[HSE06] interstitial O2 molecule in amorphous In-Ga-Zn oxide (In:Ga:Zn = 1:1:2), next to a void, where at charge 0 it settles as molecular O2 in the triplet state, both O atoms lacking bonds to metal cations (remark: a learned potential made the glass; not checked against measurements, and a related check on crystals missed; one site in one model): defect correlation energy U_eff = 0.81 eV
[DD-PBE0] interstitial oxygen in amorphous indium gallium zinc oxide (In:Ga:Zn = 1:3:2), site relaxing to an O–O peroxide dimer in the 0 charge state, with neighbors Ga at 1.87 Å and Zn at 2.03 Å on one end, Zn at 2.13 Å and In at 2.20 Å on the other (remark: a learned potential made the glass; not checked against measurements, and a related check on crystals missed; one site in one model; includes a lasting rearrangement of the glass): E_CBM - E(2-/0) = 1.54 eV, E(2-/0) - E_VBM = 2.41 eV
[transition-state theory on optB88-vdW//r2SCAN+rVV10] clean tungsten (110) surface, reaction Mo(CO)6 → Mo(CO)5* + CO* at a full inhibitor layer of 2,2,6,6-tetramethyl-3,5-heptanedione (enol) (bound by Hthd → C11H19O2* + ½ H2; 1.3 per nm²), less one molecule per cell,, at a gas pressure of 10 Pa, in a 1.48 nm² simulation cell (remark: not checked against measurements; an upper limit; with estimated vibrations): log10 of the site-normalized net reaction rate in s⁻¹ at 150 °C, with competing channels neglected = 4.2, log10 of the site-normalized net reaction rate in s⁻¹ at 250 °C, with competing channels neglected = 4.2, log10 of the site-normalized net reaction rate in s⁻¹ at 350 °C, with competing channels neglected = 4.1
[ωB97X-D3(BJ)] product complex for the gas-phase ligand-exchange reaction SiHCl3 + AlI3 → SiCl3I + AlHI2, spin multiplicity 1: S − S(separated reactants) at 298 K and 1 bar = -167.3 J/(mol K), length of the additional Si-Al bond between the two reactants = 2.98 Å, Mayer bond order (MBO) of the additional Si–Al bond linking the reactants = 0.16, Hirshfeld charge of the first reactant fragment = -0.12 e
[LDA on r2SCAN+rVV10 geometries] isolated slab of 6 cation layers cut parallel to the (-201) plane of β-Ga2O3 (space group C2/m), indexed on a 12.2 × 3.0 × 5.8 Å cell, 2×1 cell, with 1 × (3 O replaced by 2 N) on each face per 45 Å² cell (remark: not checked against measurements): surface formation energy (mean of both faces, relative to the crystal and free NH3 and H2O at 0 K) = 2.42 J m-2, energy relative to the bulk β (C2/m) phase and free NH3 and H2O at 0 K = 565.5 meV per cation, energy to replace 3 O of the bare film with 2 N, using NH3 and producing H2O (negative if favored) = 3.777 eV, absolute difference in E_vac between the top and bottom surfaces = 0.00 eV
[LDA] perovskite SrTiO3 with 1 Zr for Ti in 4 formula units, (001) film at +2% biaxial strain, space group P1, pseudocubic axes a ≤ b, single domain at 0 K and fixed strain (remark: the same calculation in r2SCAN+rVV10 missed its lab check; for one orientation of the dopants; the field probably drives it into or near another form; the cell is polar, so this may be a frozen ferroelectric's response; omits the quantum motion that keeps real SrTiO3 non-polar): out-of-plane dielectric constant between fields of ±1 MV/cm = 124, P_ind normal to the film (E = 1 MV/cm, stiffer sense) = 5.45 μC cm⁻², out-of-plane energy storage density at 1 MV/cm (stiffer polarity) = 2.47 J/cm³
[TASK] N_O with added F near the a-Al2O3/a-InGaZnO4 interface, distance from interface 1 into the amorphous InGaZnO4: 0.2 Å (remark: one site in one model; shallow levels aren't counted; includes a wider rearrangement of the stack; its depth differs with its charge): stable defect charge at E_F − E_V = 0, with E_V that of a-InGaZnO4 = 4 e, stable charge state with the Fermi level at the conduction band minimum of a-InGaZnO4 = -2 e
[rev-vdW-DF2] elementary step CH3CH2CH2* + * → CH3CH2CH* + H* on Ir(211) (remark: not checked against measurements): energy of reaction with all species adsorbed separately = -0.51 eV
[scalar-relativistic CCSD(T)] an isolated pair of neutral N and O atoms, lowest electronic state found, spin-unrestricted (remark: unlike r2SCAN's): net unpaired electron count at an internuclear distance of 0.15 Å = 1
[optB88-vdW//rev-vdW-DF2] CH3O overlayer on Cu(111), surface cell area 0.9 nm²: adlayer formation energy per adsorbate at 8.9 nm⁻², from CH4(g), H2O(g) and H2(g) = 1.03 eV, adlayer formation energy per adsorbate at 10.0 nm⁻², from CH4(g), H2O(g) and H2(g) = 1.17 eV
[r2SCAN+rVV10] organosilicate glass (SiCOH) with one methyl group to three Si (modelled as Si30C10O55H30), reaction Si-O + H2 → Si-H + H-O of one molecule with one Si-O bond, at one 1.63 Å bond picked for a low product, with the attacked Si bonded to 3 O and 1 C, and the leaving O to 2 Si at an angle of 145° to the bond, at the transition state (remark: the glass is a bond-switching model): Bader charge on Si at the site of attack = 3.07 e, q_Bader(leaving O) = -1.51 e, Bader effective charge of the attacking H atom from the molecule = -0.61 e, QTAIM charge of the transferred H atom = 0.55 e
[RPBE//r2SCAN+rVV10] otherwise H-covered 4H-SiC(000-1) with bilayer steps, reaction SiCl3CH3(g) → SiCl2CH3* + Cl* (dissociative adsorption; SiCl2CH3 goes to the C atom and Cl to the Si atom) at an atom of a step's edge and the lower terrace's nearest (bare Si and bare C), 2.62 nm² cell (remark: not checked against measurements): adsorption energy before reaction (negative if bound) = 0.14 eV, reaction energy with the separated reactants as the zero of energy, to the product = 0.71 eV
[r2SCAN+rVV10] titanium-doped tetragonal-phase ZrO2 (P42/nmc), doping level 37.5% of cation sites, zero external stress, random alloy modelled by one Zr20Ti12O64 SQS (remark: the tetragonal cell is distorted, and is tetragonal only on average): mean q_B(Ti) = 2.35 e, mean q_B(Zr) = 2.69 e, mean q_B(O) = -1.28 e
[r2SCAN+rVV10] monolayer WSe2 with an adsorbed Cu_5 cluster, most favorable stacked or standing-up configuration: min. d(Cu–Cu), intracluster = 2.30 Å, nearest-neighbor distance to a surface Se atom = 2.29 Å, net Bader charge of the cluster = 0.24 e, sum of the Hirshfeld spin moments of the cluster atoms = 0.7 Bohr magnetons, metal–support adhesion energy of the whole cluster, with the free cluster held in its adsorbed shape (positive if bound) = 2.69 eV
[r2SCAN ΔSCF] TaN(001)/a-HfO2/TaN(001) MIM structure with 4.8 added oxygen atoms per nm², O atom (bonded to 3 Hf at 2.09 to 2.15 Å; 1.9 Å from the defect's centre; 4.3 Å into the amorphous HfO2 from the electrode's outer plane) at an O vacancy (3.8 Å into the amorphous HfO2 from the electrode's outer plane) in a stack (remark: atoms' shifts narrowly missed their lab check; one small model of the interface; the stack has a lower, rebuilt form; the shift's zero is unsure by a few tenths of an eV): O 1s binding energy minus its average over sites 3 to 5.5 Å from the metal in amorphous HfO2 without the defect = 0.72 eV
[r2SCAN+rVV10//rev-vdW-DF2] H adsorbed on the Ru(10-15) surface with 2.4 preadsorbed EtCp ligands per nm², surface cell area 1.69 nm² (remark: the same calculation in rev-vdW-DF2 missed its lab check on clean surfaces; the clean surface's cell may differ in width): ΔE_ads relative to the clean surface (positive = weaker adsorption) = 0.14 eV